Computed values

Task: estimate the DFT-r2SCAN result for Co₂BeSi₂ (cobalt beryllium silicide) (space group P4̄c2).
Answer: formation energy from the elements -0.23 eV atom⁻¹